monoclinic HfO2 in P21/c, interstitial Mo, net spin 2 μB at charge +2 and 1 μB at charge +1, in a metastable form at charge +1 | r2SCAN (remark: such energies were too low in their lab check) | photon energy of vertical emission on electron capture at charge +2, if radiative 0.99 eV | vertical photoionization energy for electron emission from charge state +1 2.67 eV
monoclinic zirconium oxide in #14, substitutional osmium impurity at the zirconium site, spin-polarized, total moment 1 μB at charge state -3 and 0 μB at charge state -4, not the lowest-energy structure but a metastable one at charge state -4 | DD-r2SCAN (remark: one charge is never the lowest (negative U); it has rearranged away from the named sites; the host also self-traps holes; such values missed their lab check) | vertical emission energy for radiative hole capture at charge state -4 4.84 eV
β-gallia, substitutional arsenic impurity at the oxygen site, O site in a shell of 4 Ga, mean radius 2.01 Å, charge states +4 and +3 with net moments of 1 μB and 0 μB respectively | HSE06 (remark: it has rearranged away from the named sites; one charge is never the lowest (negative U); an unsure charge correction; such energies were too low in their lab check) | photon energy of vertical emission on electron capture at charge +4, if radiative 0.90 eV | vertical photoionization energy for electron emission from charge state +3 4.01 eV
zinc-blende SiGe in F-43m, Se on Si's site, an ordered alloy, net spin 1 μB at charge +1 and 0 μB at charge 0 | r2SCAN (remark: such energies were too low in their lab check) | photon energy of vertical emission on electron capture at charge +1, if radiative 0.24 eV | vertical photoionization energy for electron emission from charge state 0 0.28 eV | vertical emission energy for radiative hole capture at charge state 0 0.49 eV | Franck-Condon photoionization energy for hole release from charge +1 0.54 eV
gallium(III) nitride, missing gallium atom, total magnetization (μB): 1 for q = -2, 0 for q = -3 | DD-r2SCAN (remark: such values missed their lab check) | photon energy of vertical emission on electron capture at charge -2, if radiative 0.51 eV | vertical photoionization energy for electron emission from charge state -3 1.79 eV | vertical emission energy for radiative hole capture at charge state -3 1.90 eV | Franck-Condon photoionization energy for hole release from charge -2 3.18 eV
beta-Si3N4 in P63/m, Ge on N's site, on the N site with 3 Si neighbours at a mean 1.73 Å, net spin 1 μB at charge 0 and 0 μB at charge -1, in a metastable form at charge -1 | HISS (remark: one charge is never the lowest (negative U); such values missed their lab check) | photon energy of vertical emission on electron capture at charge 0, if radiative 1.07 eV | vertical photoionization energy for electron emission from charge state -1 2.57 eV | vertical emission energy for radiative hole capture at charge state -1 4.05 eV | Franck-Condon photoionization energy for hole release from charge 0 5.56 eV
IGZO in #10, interstitial fluorine atom, ordered-cation model, N↑ − N↓ equivalent to 3 μB at q = +2 and 2 μB at q = +1, q = +1 not in its lowest-energy configuration but a metastable one | HSE06 (remark: the same atoms are lower as another defect; such energies were too low in their lab check) | photon energy of vertical emission on electron capture at charge +2, if radiative 1.66 eV | Franck-Condon photoionization energy for hole release from charge +2 1.36 eV
α-aluminium oxide in #167, substitutional selenium impurity at the oxygen site, total magnetization (μB): 0 for q = +2, 1 for q = +1 | HSE06 (remark: one charge is never the lowest (negative U); a lower electronic state was found; such energies were too low in their lab check) | photon energy of vertical emission on electron capture at charge +2, if radiative 3.06 eV | vertical photoionization energy for electron emission from charge state +1 7.95 eV | vertical emission energy for radiative hole capture at charge state +1 0.16 eV | Franck-Condon photoionization energy for hole release from charge +2 5.05 eV
quartz (silicon dioxide) in #154, pair made of a missing oxygen atom and a substitutional arsenic impurity at the silicon site, spin-polarized, total moment 1 μB at charge state +2 and 0 μB at charge state +1, not the lowest-energy structure but a metastable one at charge state +2 | DD-r2SCAN (remark: such values missed their lab check) | photon energy of vertical emission on electron capture at charge +2, if radiative 6.75 eV | vertical photoionization energy for electron emission from charge state +1 9.91 eV | vertical emission energy for radiative hole capture at charge state +1 0.67 eV | Franck-Condon photoionization energy for hole release from charge +2 3.83 eV
aluminum nitride, substitutional carbon impurity at the nitrogen site, spin-polarized, total moment 0 μB at charge state +5 and 1 μB at charge state +4, not the lowest-energy structure but a metastable one at charge state +4 | HISS (remark: it has rearranged away from the named sites; an unsure charge correction; such values missed their lab check) | photon energy of vertical emission on electron capture at charge +5, if radiative 4.51 eV | Franck-Condon photoionization energy for hole release from charge +5 2.11 eV
silicon, pair made of an interstitial sodium atom and a platinum substitutional, total magnetization (μB): 0 for q = +1, 1 for q = 0 | HISS (remark: the spin is unsure; such values missed their lab check) | photon energy of vertical emission on electron capture at charge +1, if radiative 0.60 eV | vertical photoionization energy for electron emission from charge state 0 0.95 eV | vertical emission energy for radiative hole capture at charge state 0 0.47 eV | Franck-Condon photoionization energy for hole release from charge +1 0.82 eV
4H-silicon carbide, pair made of a missing carbon atom and a substitutional arsenic impurity at the silicon site, at h-C and h-Si lattice sites, total magnetization 0 μB for q = +1 and 1 μB for q = 0 | DD-r2SCAN (remark: such values missed their lab check) | photon energy of vertical emission on electron capture at charge +1, if radiative 0.76 eV | vertical photoionization energy for electron emission from charge state 0 1.93 eV | vertical emission energy for radiative hole capture at charge state 0 1.58 eV | Franck-Condon photoionization energy for hole release from charge +1 2.74 eV
hafnon (hafnium orthosilicate), missing hafnium atom, spin-polarized, total moment 2 μB at charge state +2 and 1 μB at charge state +1, not the lowest-energy structure but a metastable one at charge state +1 | HISS (remark: such values missed their lab check) | photon energy of vertical emission on electron capture at charge +2, if radiative 5.18 eV | Franck-Condon photoionization energy for hole release from charge +2 3.02 eV
bixbyite indium sesquioxide in #206, substitutional phosphorus impurity at the oxygen site, total magnetization (μB): 1 for q = +4, 0 for q = +3 | HSE06 (remark: it has rearranged away from the named sites; one charge is never the lowest (negative U); such energies were too low in their lab check) | photon energy of vertical emission on electron capture at charge +4, if radiative 0.44 eV | vertical photoionization energy for electron emission from charge state +3 2.33 eV
wurtzite ZnO in P63mc, vacancy of Zn, net spin 3 μB at charge +1 and 2 μB at charge 0 | HISS (remark: such values missed their lab check) | photon energy of vertical emission on electron capture at charge +1, if radiative 1.51 eV | Franck-Condon photoionization energy for hole release from charge +1 1.95 eV